{"formula": "Bi2Se2ClI", "sg": "P3m1", "case": "Ti substituting for Bi (6-fold site), 1 in 8", "xc": "DD-r²SCANH", "calculated E_LUMO − E_HOMO [eV]": 1.676, "total magnetization of the cell [μB]": 1, "largest atomic spin magnetic moment [μB]": 0.900}
{"formula": "I6RuZr", "sg": "P31m", "case": "Y-for-Zr substitution, 1 in every 6 substituted", "xc": "r²SCAN+D3(BJ)", "total magnetization of the cell [μB]": 1, "largest atomic spin magnetic moment [μB]": 0.229}
{"formula": "CaCuIn (10-10)", "sg": "P-62m", "case": "19.1 Å slab", "xc": "r²SCAN+SOC", "remark": "doubtful: it includes the strain energy of another functional's geometry", "surface energy σ [J m⁻²]": 0.95}
{"formula": "antifluorite Li2S", "sg": "Fm-3m", "case": "Zn substituting for Li, 1 in 32", "xc": "PBEsol", "remark": "doubtful: the moment doesn't fit the electron count, so bands are partly filled on this k-mesh", "total magnetization of the cell [μB]": 0.704, "largest atomic spin magnetic moment [μB]": 0.025}
{"formula": "B4N3P", "sg": "Amm2", "case": "neutral P-on-B antisite defect (next to 2 N), relative to the pure elements, supercell of 64 atoms", "xc": "MACE-MPA-0 (machine-learned potential)", "formation enthalpy [eV]": 3.37}
{"formula": "PdSSn (010)", "sg": "Pca2_1", "case": "12.2 Å slab", "xc": "HISS", "remark": "doubtful: the k-points may have missed a band edge, or a crossing of bands", "E_vac − E_CBM [eV]": 3.83}
{"formula": "Mo4RhV5", "sg": "P4/mmm", "xc": "r2SCAN", "atomic volume [Å³ per atom]": 14.2}
{"formula": "L21 AlPd2Ti", "case": "Sc-for-Ti substitution, 1 in every 8 substituted", "xc": "LDA", "DOS near EF (about ±0.4 eV) [states/eV per atom]": 0.732}
{"formula": "CuIr3", "sg": "P4/mmm", "case": "Rh-for-Ir substitution (next to 12 Ir), 16.7% Rh doping", "xc": "r2SCAN", "cell parameter a [Å]": 2.708, "c-axis length [Å]": 7.388, "avg. dopant–NN distance (12 neighbors) [Å]": 2.687, "change in average atomic volume [%]": -0.485}
{"formula": "BrIMg2Se", "sg": "C2/m", "xc": "MS0", "remark": "doubtful: it includes the strain energy of another functional's geometry", "mixing energy relative to Mg2SeI2 and Mg2SeBr2 in the P-3m1 structure [meV atom⁻¹]": -1.058}
{"formula": "Sb2Te5", "case": "neutral Sb-on-Te antisite defect (4-fold site) in a sheet, 35-atom supercell", "xc": "HISS", "E_vac − E_CBM [eV]": 5.14}
{"formula": "ordered BaCd0.5Zn0.5OS", "sg": "P3m1", "xc": "HISS", "calculated bandgap energy [eV]": 3.71}
{"formula": "Mn2NiAl3", "sg": "P4/mmm", "case": "(101) surface, 8.0 Å film", "xc": "LDA", "net magnetic moment μ [μ_B/atom]": 0.87}
{"formula": "TiV2", "sg": "Fd-3m", "case": "Nb substituting for Ti, 1 in 8", "xc": "r2SCAN", "DOS near EF (about ±0.4 eV) [states/eV per atom]": 2.038}
{"formula": "In3AlAs2Sb2", "sg": "Pmm2", "case": "neutral Al vacancy, 32-atom cell", "xc": "TM", "calculated E_LUMO − E_HOMO [eV]": 0.000}
{"formula": "AlBaFSi (101)", "sg": "P4/nmm", "case": "11.5 Å slab", "xc": "r2SCAN", "mean distance to the closest neighbouring atom [Å]": 2.551, "slab thickness d between the centres of the outermost atoms [Å]": 10.57, "shortest interatomic distance [Å]": 2.438}
{"formula": "Ca2InIr2Sn3 (010)", "sg": "Cm", "case": "8.7 Å slab", "xc": "r2SCAN", "calculated bandgap energy [eV]": 0.00}
{"formula": "FeRhCoGa", "sg": "F-43m", "case": "(110) surface, 4.1 Å film", "xc": "HISS", "remark": "doubtful: the cells may be in different spin or electronic states, so their differences needn't come from the stated change", "DOS near EF (about ±0.2 eV) [states/eV per atom]": 0.330, "spin polarization near the Fermi level [%]": 7.22, "largest atomic spin magnetic moment [μB]": 3.464}
{"formula": "HfPt2S3Se3", "case": "N-for-S substitution (site 2 of 3) in a sheet, 1 in every 9 substituted", "xc": "HSE06", "remark": "doubtful", "ionization potential (IP) [eV]": 6.09}
{"formula": "Ta5W6Mo", "sg": "Immm", "case": "(001) surface, 13.5 Å film", "xc": "HSE06", "E_vac − EF [eV]": 4.88}
{"formula": "CrMnCoSi", "sg": "F-43m", "case": "(110) surface, 4.0 Å film", "xc": "r2SCAN", "calculated bandgap energy [eV]": 0.00}
{"formula": "Pt3TeS4Se", "sg": "R3", "case": "sheet, 1 layer", "xc": "vdW-DF-cx", "remark": "doubtful", "ionization potential (IP) [eV]": 5.56}
{"formula": "I10RuY6", "sg": "P-1", "case": "neutral O at an interstitial site, relative to the pure elements, supercell of 34 atoms", "xc": "LDA", "remark": "doubtful: it includes the strain energy of another functional's geometry", "formation enthalpy [eV]": -5.52}
{"formula": "InLi2Mg", "sg": "Fm-3m", "xc": "PET-OMAD-S (machine-learned potential)", "atomic volume [Å³ per atom]": 18.3}
{"formula": "RuNiAl12", "sg": "Amm2", "case": "neutral Ru-on-Al antisite (next to 10 Al and 1 Ru), 42-atom cell", "xc": "r2SCAN", "DOS near EF (about ±0.4 eV) [states/eV per atom]": 0.343}
{"formula": "Cd2HgSTe2", "sg": "I-4m2", "case": "neutral Hg-on-S antisite defect, 30-atom supercell", "xc": "r2SCAN", "calculated widest DOS gap near the Fermi level EF [eV]": 0.557, "calculated E_LUMO − E_HOMO [eV]": 0.000}
{"formula": "Hf6CN5", "sg": "R-3", "case": "As substituting for N (site 1 of 3), 1 in 20", "xc": "PBEsol", "DOS near EF (about ±0.4 eV) [states/eV per atom]": 0.231}
{"formula": "Cl6PoRb2 (101)", "sg": "I4/m", "case": "6.0 Å slab", "xc": "PBEsol", "calculated minimum direct band gap [eV]": 3.615}
{"formula": "orthorhombic NiSiTi", "case": "neutral Ni-on-Si antisite defect, relative to the pure elements, supercell of 24 atoms", "xc": "TM", "remark": "doubtful: it includes the strain energy of another functional's geometry", "formation enthalpy [eV]": 2.60}
{"formula": "IrMoSi", "sg": "Pnma", "xc": "HSE06", "DOS near EF (about ±0.4 eV) [states/eV per atom]": 0.373}
{"formula": "S2Ta", "case": "Br-for-S substitution in a sheet, 1 in every 24 substituted", "xc": "optPBE-vdW", "E_vac − EF [eV]": 5.41}
{"formula": "Co3GaY4", "sg": "Pmm2", "xc": "r2SCAN", "remark": "doubtful", "atomic volume [Å³ per atom]": 21.6}